Simulation summary

[a fit to the RPA's screening (on r2SCAN's bands)] SnNb2O6 (C2/c): inverse screening length μ = 1.36 Å⁻¹
[a fit to the RPA's screening (on r2SCAN's bands)] BiSbO4 (P-1): inverse screening length μ = 1.37 Å⁻¹
[a fit to the RPA's screening (on r2SCAN's bands)] YAlTeO6 (P-31c, no. 163): inverse screening length μ = 1.43 Å⁻¹
[a fit to the RPA's screening (on r2SCAN's bands)] Al2SiTe (I-42d): inverse screening length μ = 1.14 Å⁻¹
[a fit to the RPA's screening (on r2SCAN's bands)] zircon-type ScVO4: inverse screening length μ = 1.42 Å⁻¹
[a fit to the RPA's screening (on r2SCAN's bands)] stannite-type CuZn2GaSe4: inverse screening length μ = 1.22 Å⁻¹
[a fit to the RPA's screening (on r2SCAN's bands)] hexagonal Ga2S3 (P61): inverse screening length μ = 1.24 Å⁻¹
[a fit to the RPA's screening (on r2SCAN's bands)] chalcopyrite AgGaS2 (I-42d): inverse screening length μ = 1.27 Å⁻¹
[a fit to the RPA's screening (on r2SCAN's bands)] ordered Mg0.25Hg0.25Cd0.5S (I-42m, no. 121): inverse screening length μ = 1.21 Å⁻¹
[a fit to the RPA's screening (on r2SCAN's bands)] BaLaF5 (C2/c, no. 15): inverse screening length μ = 1.42 Å⁻¹
[a fit to the RPA's screening (on r2SCAN's bands)] ordered Ge0.5Si0.5O2 (I-4, no. 82): inverse screening length μ = 1.32 Å⁻¹
[a fit to the RPA's screening (on r2SCAN's bands)] CuPt-ordered In0.5Ga0.5P (R3m, no. 160): inverse screening length μ = 1.22 Å⁻¹
[a fit to the RPA's screening (on r2SCAN's bands)] Y2MgTe4 (Fd-3m): inverse screening length μ = 1.14 Å⁻¹
[a fit to the RPA's screening (on r2SCAN's bands)] HgZn2SeS2 (Cmc21): inverse screening length μ = 1.24 Å⁻¹
[a fit to the RPA's screening (on r2SCAN's bands)] TlSbF6 (R-3, no. 148): inverse screening length μ = 1.36 Å⁻¹
[a fit to the RPA's screening (on r2SCAN's bands)] BaCu2SnSe4 (Ama2, no. 40): inverse screening length μ = 1.19 Å⁻¹